Simulation summary

r²SCAN-D4//ωB97X-D3(BJ) gives an intermediate of the gas-phase ligand exchange Co(tmeda)Cl2 + AlH(CH3)2 → CoH(tmeda)Cl + Al(CH3)2Cl (quartet, with both the old and the new bonds; tmeda: tetramethylethylenediamine) (remark: not checked against measurements) a H − H(separated reactants) at 298 K of -123.2 kJ mol⁻¹.

HSE06 predicts that gallium-site rhenium (Re_{Ga}) in monoclinic Ga2O3 (charge +1, spin 3/2, on the Ga site with 6 O at a mean 2.00 Å, about Cs symmetry, nucleus: O with 2 Ga at 1.86 to 1.98 Å and 1 Re at 2.00 Å, 2.0 Å from the atom with the most spin, mean of 2 alike) has a ¹⁷O isotropic hyperfine coupling constant of -1.76 MHz, an electron–nuclear dipolar coupling constant T for ¹⁷O (A∥ = A_iso + 2T) of -3.29 MHz, an electric quadrupole interaction constant eQV_zz/h of O-17 of 5.11 MHz, an EFG asymmetry parameter η of 0.39, a spin density integrated over the atom's Voronoi cell of 0.116 electrons and a site-projected net spin of s character (PAW sphere) of 0.001 electrons.

rev-vdW-DF2 gives NH2NH adsorbed on Mo(321) already carrying 12.6 NH adsorbates per square nanometre (surface cell area 1.11 nm²) (remark: this method missed its lab check on clean surfaces) a formation energy ΔEf with respect to gaseous NH3 and H2 of 0.29 eV and an E_ads − E_ads(clean surface), positive if weaker of 0.63 eV.

HSE06 on r²SCAN geometries predicts that an O atom (bonded to 3 In; 3.74 Å from the defect) at interstitial H (charge +1; as a hydroxyl; nearest metals Zn at 2.5 Å, In at 2.8 Å, In at 2.9 Å, In at 2.9 Å and In at 3.0 Å) in amorphous In-Ga-Zn oxide (In:Ga:Zn = 10:1:1) (remark: such values missed their lab check; a learned potential made the glass) has a ¹⁷O C_Q of 6.07 MHz.

r²SCAN+rVV10 predicts that the band of the Ir-C stretch of CH3 bonded to Ir (one mode per cell) at the reacting site after the step GaMe3 → GaMe2* + Me* on Ir(111) (clean) (cell area 1.0 nm²) (remark: such values missed their lab check in r2SCAN+rVV10; the product may have lower forms) has a harmonic wavenumber of 501 cm⁻¹ and a harmonic frequency with H replaced by D of 464 cm⁻¹.

LDA gives wurtzite GaN with Sb on 16.7% of the cation sites (stress-free, one quasi-random Ga40Sb8N48 cell, uniform polarization reversal through the layered hexagonal structure) (remark: not checked against measurements; an electronic state is unsure; a structure has almost no gap, so the k-mesh may be too coarse) an energy of the switched state relative to the initial state, with the dopant sites unchanged of 10.7 meV per formula unit.

HSE06 ΔSCF on r²SCAN geometries gives the nearest metal to an H on metal at interstitial H (charge -1) in a-InGaZnO (In:Ga:Zn = 1:4:1) (remark: not checked against measurements; a learned potential made the glass; without the cell's charged background, about 0.2 eV higher per unit of positive charge; some sites include a lasting rearrangement of the glass; most sites probably have a lower form) a Ga 2p XPS binding-energy shift from the element's average in the defect-free film (mean over 21 Ga-occupied sites) of -0.37 eV, a minimum Ga 2p core-level shift (CLS) across 21 Ga sites, referenced to the mean Ga binding energy in the defect-free film of -0.93 eV, a Ga 2p binding energy minus its mean over Ga atoms in the defect-free film, highest of 21 sites where the atom in question is Ga of 0.14 eV, a Ga 2p core-level shift (CLS) from the mean Ga 2p binding energy of the defect-free film, averaged over the 7 sites with 3 O and 1 H nearest neighbours of -0.27 eV, a Ga 2p core-level shift (CLS) from the mean Ga 2p binding energy of the defect-free film, averaged over the 10 sites with 4 O and 1 H nearest neighbours of -0.40 eV and a Ga 2p core-level shift (CLS) from the mean Ga 2p binding energy of the defect-free film, averaged over the 4 sites with 5 O and 1 H nearest neighbours of -0.47 eV.

ωB97M-V/C-PCM//B3LYP-D4 gives the aqueous cleavage of the Si-O bond of SiF-O at a corner of the prism Si6O9, on the edge between its two triangles, whose other corners bear H (a cluster model of SiO2) by HF with H3O⁺ (with 3 extra water molecules treated explicitly, 1 mol L⁻¹ preassembled etchant, via an associative pathway) (remark: this method missed its lab check) a complexation free energy at 25 °C (reactant complex minus separated reactants) of 42.5 kJ mol⁻¹, an activation free energy ΔG‡ from the isolated reactants to TS1 at 25 °C (H transfer with formation of the Si-F bond) of 72.2 kJ mol⁻¹, a Gibbs free energy of the intermediate (adduct) relative to the separated reactants at 25 °C of 65.8 kJ mol⁻¹, a Gibbs free energy of TS2 (Si–O bond cleavage with H transfer) relative to the separated reactants at 25 °C of 68.1 kJ mol⁻¹ and a Gibbs free energy of the product complex relative to the separated reactants at 25 °C of 21.6 kJ mol⁻¹.

r²SCAN+rVV10 on rev-vdW-DF2 geometries predicts that an ordered monolayer of the thiol C11H25NS (R-SH → RS* + ½ H2, R = 11-aminoundecyl) on clean (100) facet of TiN (3.74 molecules/nm², 1 per cell) (remark: this kind of calculation missed its lab check; such changes were mostly too negative) has an overlayer-induced change in work function ΔW of 1.77 eV.

r²SCAN+rVV10 predicts that ZrO2:(Ca,Nb) in the polar Pca2₁ phase, on 6.25% and 12.5% of cation sites respectively (zero external stress, random alloy modelled by one Zr26Nb4Ca2O64 SQS) has an effective coordination number of O of 3.3 and an average bond length lav of O of 2.128 Å.

B3LYP-D4/C-PCM with no outer waters gives [Fe(C5H7O2)(OH)(H2O)2](aq) (distorted trigonal bipyramidal, quintet, ligand bound by 2 carbonyl O; ligand, in any protonation state: acetylacetonate) an oxygen–hydrogen bond length for the most positive hydrogen of 0.971 Å, a ZPE of 448.9 kJ mol⁻¹ and a coordination number of iron of 5.

ωB97X-D3(BJ) predicts that the transition state of the gas-phase protolysis Nb((CH3)3CN)(N(CH3)2)3 + (CH3)3CNH2 → Nb((CH3)3CNH)((CH3)3CN)(N(CH3)2)2 + HN(CH3)2 (reaction path with 2S+1 = 1) has a distance between the H and N atoms of the bond being made of 1.29 Å and a Mayer bond index for the forming H-N bond of 0.44.